Computed values

When CH3CHCHC(ads) → CH2CHCHC(ads) + H(ads) on the Ru(0001) surface is calculated with optB88-vdW//rev-vdW-DF2 (remark: not checked against measurements), the reaction energy relative to isolated adsorbed species, without coadsorbate interactions is -0.36 eV.
When the step in which adsorbed MoF6 and adsorbed Si react to give adsorbed MoF5 and adsorbed SiF on Mo(110) is calculated with optB88-vdW//rev-vdW-DF2 (remark: this method puts whole depositions too far uphill; an adsorbed state has a lower form, perhaps behind a barrier), the reaction energy relative to isolated adsorbed species, without coadsorbate interactions is -1.99 eV.